Simulation summary

Formula	Space group	System	Method	Theoretical band gap energy Eg of the photodiode material [eV]
LaPO4	P21/c	-	HSE06, with r²SCAN's spin-orbit correction	7.46
monoclinic dibismuth tetroxide	C2/c	-	HSE06, with r²SCAN's spin-orbit correction	2.34
tetragonal Ba4BiSbO	I4mm	-	HSE06, with r²SCAN's spin-orbit correction	0.75
monoclinic Hg3ZrS2Cl6	P21/c	-	HSE06, with r²SCAN's spin-orbit correction	3.90
trigonal Ga2SeS	P-3m1	-	HSE06, with r²SCAN's spin-orbit correction	2.12
monoclinic BaSr(O2)2	C2/m	-	HSE06, with r²SCAN's spin-orbit correction	4.71
orthorhombic SrGa2Te4	Cccm	-	HSE06, with r²SCAN's spin-orbit correction	0.89
melilite-type Ba2ZnGe2OS6	-	-	HSE06, with r²SCAN's spin-orbit correction	3.35
Ba2Zr3S8	C2/m	-	HSE06, with r²SCAN's spin-orbit correction	2.39
trigonal LaPtBr	P-3m1	-	HSE06, with r²SCAN's spin-orbit correction	1.48
mercury thioindate thiospinel	-	wavelength: 355, thickness: 2000, diameter: 50, bias: 3, gap: HSE06, bands: hse06	HSE06, with r²SCAN's spin-orbit correction	1.42
hexagonal Na8SnO6	P63cm	-	HSE06, with r²SCAN's spin-orbit correction	2.56
hexagonal W7MoSe16	P-6m2	-	HSE06, with r²SCAN's spin-orbit correction	1.41
BaAgBiSe3	P21/m	-	HSE06, with r²SCAN's spin-orbit correction	0.96
quartz-type boron arsenate	-	-	HSE06, with r²SCAN's spin-orbit correction	6.57
cubic spinel zinc indate	-	-	HSE06, with r²SCAN's spin-orbit correction	2.95
tetragonal Sr4CaO5	I4/m	wavelength: 193, thickness: 2000, diameter: 50, bias: 3, gap: HSE06, bands: semilocal	HSE06, with r²SCAN's spin-orbit correction	4.87
hexagonal Rb8SnO6	P63cm	-	HSE06, with r²SCAN's spin-orbit correction	2.53
orthorhombic Na2Ge2S5	Cmcm	-	HSE06, with r²SCAN's spin-orbit correction	3.69
tetragonal calcium squarate	I41/amd	-	HSE06, without spin-orbit coupling	5.43
tetragonal lead bismuth oxybromide	I4mm	-	HSE06, with r²SCAN's spin-orbit correction	2.39
Zn2Al2S5	P21	-	HSE06, without spin-orbit coupling	4.30
Sr3Al2N4	Pnna	-	HSE06, with r²SCAN's spin-orbit correction	3.01
CdZn4Se5	I-4m2	-	HSE06, with r²SCAN's spin-orbit correction	1.94